a Ga dangling bond (backed by two As and one O) near the interface of Al2O3 on cation-terminated In0.5Ga0.5As(001) (0.5 Å into the In0.5Ga0.5As from interface 1, the upper cation-terminated (001) face of In0.5Ga0.5As against Al2O3, total charge 0, reaction: among the atoms of Ga• + HCl, a step that breaks As-In, In-O, O-Al and Cl-H and forms In-O, In-Cl, Ga-H and Al-O) was studied in r2SCAN+rVV10 (remark: one path at one site in one model; an end point may not be fully relaxed; not checked against measurements), where its relative energy of the final state (zero: separated neutral dangling bond and HCl gas molecule) equals -0.78 eV.